DFT results

| formula | symmetry | theory | reflectance (λ = 450 nm) [%] | reflectance (λ = 550 nm) [%] | reflectance (λ = 633 nm) [%] | reflectance (λ = 650 nm) [%] |
|---|---|---|---|---|---|---|
| MgHf6Zr | Amm2 | r2SCAN meta-GGA | 54 | 52 | 54 | 54 |
| VNiRhPt | I$\bar{4}$m2 | r2SCAN meta-GGA | 73 | 71 | 66 | 66 |
| NbPdS$_2$ | P6$_3$/mmc | r2SCAN meta-GGA | 31 | 33 | 37 | 38 |
| Ca4Rh7P6 | Im-3m | r2SCAN meta-GGA | 49 | 60 | 50 | 49 |
| Pt$_9$Al$_2$Sb | P4/mmm | r2SCAN meta-GGA | 61 | 63 | 61 | 61 |
| Ta4GeB | P4/mcc | r2SCAN meta-GGA | 50 | 53 | 54 | 54 |
| Hf$_2$Pd$_4$Cu$_3$ | C2/m | r2SCAN meta-GGA | 52 | 49 | 52 | 52 |
| NiIrCuGa | F-43m | r2SCAN meta-GGA | 54 | 52 | 57 | 58 |
| Ba$_5$Al$_5$Ge | P$\bar{6}$m2 | r2SCAN meta-GGA | 49 | 50 | 51 | 51 |
| La5PdIn2 | Pbam | r2SCAN meta-GGA | 51 | 56 | 56 | 57 |
| BaY$_2$Rh$_9$ | R$\bar{3}$m | r2SCAN meta-GGA | 58 | 67 | 69 | 69 |
| ZrNb$_2$Ru$_3$ | P4/mmm | r2SCAN meta-GGA | 60 | 53 | 52 | 52 |
| YHfZr$_2$N$_4$ | R3m | r2SCAN meta-GGA | 52 | 88 | 91 | 91 |
| MgNiZn$_{11}$ | C2/m | r2SCAN meta-GGA | 72 | 68 | 71 | 72 |
| V$_3$Ru | Immm | r2SCAN meta-GGA | 60 | 61 | 62 | 62 |
| Ba$_2$Pd$_5$In$_4$ | Fmmm | r2SCAN meta-GGA | 42 | 56 | 62 | 62 |
| Mg$_2$Ru$_2$Sn | P4/mbm | r2SCAN meta-GGA | 47 | 47 | 50 | 51 |
| Ba$_2$Ga$_2$Al | C2/m | r2SCAN meta-GGA | 55 | 54 | 51 | 51 |
| Sc6GeAs2S3 | C2/m | r2SCAN meta-GGA | 34 | 36 | 36 | 35 |
| LaPtAs | P63/mmc | r2SCAN meta-GGA | 37 | 42 | 39 | 39 |
| CrCo$_3$Ni$_4$ | I4/mmm | r2SCAN meta-GGA | 64 | 67 | 69 | 69 |
| Cu$_5$Au$_2$Zn$_5$ | C2/m | r2SCAN meta-GGA | 54 | 64 | 85 | 87 |
| Y$_2$MnAl$_3$ | R$\bar{3}$m | r2SCAN meta-GGA | 48 | 55 | 58 | 58 |
| SnTeSe$_4$ | P2/m | r2SCAN+rVV10 | 48 | 45 | 42 | 41 |
| Au7GaSn2Sb2 | I4/mmm | r2SCAN meta-GGA | 65 | 70 | 73 | 73 |
| BaAu$_4$Al$_8$Si | P4mm | r2SCAN meta-GGA | 49 | 36 | 41 | 42 |
| EuRh$_6$Si$_4$ | P$\bar{6}$m2 | r2SCAN meta-GGA | 49 | 55 | 54 | 54 |
| Mg$_4$ZnSn$_3$ | P4/mmm | r2SCAN meta-GGA | 82 | 76 | 79 | 81 |
| Sc$_8$C$_3$NSe$_3$ | R$\bar{3}$m | r2SCAN meta-GGA | 36 | 35 | 34 | 34 |
| Y$_2$Au$_3$Zn$_2$ | Cmcm | r2SCAN meta-GGA | 53 | 62 | 69 | 70 |
| Sc$_2$Pt$_3$Ge$_2$ | Pbam | r2SCAN meta-GGA | 46 | 51 | 53 | 53 |
| Y$_6$Ag$_{16}$Al$_7$ | Fm$\bar{3}$m | r2SCAN meta-GGA | 51 | 54 | 65 | 67 |